A surface Co atom (bonded to 9 Co, and to O of the adsorbate; 0.1 Å above the adsorbate-free surface's top heavy atom) beside intact adsorbed H2O2 on clean Co(0001) (θ = 1.19 nm⁻²) was studied in r²SCAN ΔSCF on r²SCAN+rVV10 geometries (remark: its calibration, in a metal, may not carry over; at best metastable, as a reacted form is lower; about the mean of a spin-split line), where its core-level Co 2p3/2 binding energy (from the Fermi level, calibrated to one measured line) equals 778.33 eV.